{"compound": "monoclinic Ge₁₅SbS₂Se₁₂Te₂", "space_group": "Cm", "method": "HSE", "calculated widest gap near the Fermi level [eV]": 0.907, "calculated gap between filled and empty levels [eV]": 0.000}
{"compound": "fcc platinum", "system": "(311) facet, thickness t = 3.5 Å", "method": "r²SCAN", "density of states within about 0.2 eV of the Fermi level [states/eV per atom]": 1.772}
{"compound": "RhNiCu4", "space_group": "P4/mmm", "system": "(110) surface, 7.3 Å film", "method": "mBEEF", "remark": "doubtful: it includes the strain energy of another functional's geometry", "surface energy [J/m²]": 1.72}
{"compound": "Hf₄VC₅", "system": "thin (001)-oriented layer, slab thickness ca. 11 Å, Miller indices {100} referred to the underlying cubic lattice", "method": "HSE", "calculated band gap [eV]": 0.00}
{"compound": "tetragonal Ag₃CuI₄", "space_group": "I4̄2m", "system": "neutral Cu vacancy, periodic cell with 32 atoms", "method": "DFT-LDA", "calculated widest gap near the Fermi level [eV]": 1.440, "calculated gap between filled and empty levels [eV]": 0.000}
{"compound": "VAu3", "space_group": "Pm-3m", "method": "HSE", "calculated band gap [eV]": 0.00}
{"compound": "hexagonal Mg₂Co₃Ga", "space_group": "P6₃/mmc", "method": "r²SCAN", "net magnetic moment [μB per atom]": 0.69}
{"compound": "tetragonal BaPdInSn₂", "space_group": "I4mm", "system": "(100) facet, thickness t = 4.8 Å", "method": "r²SCAN", "mean distance to the nearest neighbour [Å]": 2.827, "distance between the film's outermost nuclei [Å]": 3.398, "shortest distance between two atoms [Å]": 2.612}
{"compound": "rhombohedral Ba₂ZnAl", "space_group": "R3m", "system": "(112̄0) facet, thickness t = 8.9 Å", "method": "HSE", "calculated band gap [eV]": 0.00}
{"compound": "monoclinic BaCF", "space_group": "C2/m", "system": "(010) facet, thickness t = 8.7 Å", "method": "r²SCAN", "ionization potential [eV]": 4.23}
{"compound": "orthorhombic CuGeNO", "space_group": "Pmc2₁", "system": "(010) facet, thickness t = 20.2 Å", "method": "SOGGA", "electron affinity [eV]": 4.75}
{"compound": "orthorhombic ThIr₂Ge₂", "space_group": "Cmme", "method": "rMS-RPBEl", "density of states within about 0.4 eV of the Fermi level [states/eV per atom]": 0.494}
{"compound": "cubic Fr₂AgInCl₆", "space_group": "Fm3̄m", "system": "Br at the Cl position, 1-in-24 replacement", "method": "PET-MAD-S 1.6 (machine-learned potential)", "substitution energy [eV]": 0.40}
{"compound": "trigonal RbAgSiF₆", "space_group": "P312", "system": "neutral interstitial H atom, periodic cell with 27 atoms", "method": "HSE", "calculated widest gap near the Fermi level [eV]": 3.214, "calculated gap between filled and empty levels [eV]": 1.810, "net spin moment of the cell [μB]": 1, "largest spin moment on one atom [μB]": 0.266}
{"compound": "epsilon-indium(II) selenide", "system": "Mn at the In position (site 1 of 2), 1-in-16 replacement", "method": "HSE06+D3(BJ)", "remark": "doubtful: it includes the strain energy of another functional's geometry", "substitution energy [eV]": 0.27}
{"compound": "Ir3CuZn4", "space_group": "I4/mmm", "system": "(100) surface, 4.2 Å film", "method": "r²SCAN", "surface energy [J/m²]": 1.77}